Simulation summary

* Ag2CdSiSe3S in Cm, Al on Si's site: a hydrogen-like model (on r2SCAN+rVV10's band mass) (remark: a hydrogen-like estimate) acceptor charge transition level referenced to the VBM 0.11 eV, deepest defect level measured from the nearest band edge 0.11 eV
* zinc-blende Ge0.5Si0.5, Zn_Si: r2SCAN, against HSE06's band edges acceptor charge transition level referenced to the VBM 0.23 eV, deepest defect level measured from the nearest band edge 0.48 eV
* BeSnAsP in Cc, #9, Cr_Sn: r2SCAN, against HSE06's band edges acceptor charge transition level referenced to the VBM 0.65 eV, deepest defect level measured from the nearest band edge 0.65 eV, defect-related photoluminescence (PL) peak energy 0.54 eV, classical carrier capture barrier ΔEb 0.36 eV
* CaAl2O4 in P21/c, Cd on Al's site: r2SCAN, against HSE06's band edges acceptor charge transition level referenced to the VBM 2.41 eV, deepest defect level measured from the nearest band edge 2.41 eV, defect-related photoluminescence (PL) peak energy 2.24 eV, classical carrier capture barrier ΔEb 0.78 eV
* high-temperature germanium disulfide, Ga_Ge: r2SCAN+rVV10, against HSE06's band edges acceptor charge transition level referenced to the VBM 0.98 eV, deepest defect level measured from the nearest band edge 0.98 eV, defect-related photoluminescence (PL) peak energy 2.07 eV, classical carrier capture barrier ΔEb 2.59 eV
* Y2Mo4O15 in P21/c, #14, Ca_Y: r2SCAN, against HSE06's band edges acceptor charge transition level referenced to the VBM 1.25 eV, deepest defect level measured from the nearest band edge 1.25 eV
* 2H-SiC in P63mc, Ga on Si's site: a hydrogen-like model (on r2SCAN's band mass) (remark: a hydrogen-like estimate) acceptor charge transition level referenced to the VBM 0.16 eV, deepest defect level measured from the nearest band edge 0.16 eV
* Sr6Si2O in P21/c, #14, Zn_i: r2SCAN, against HSE06's band edges acceptor charge transition level referenced to the VBM 0.10 eV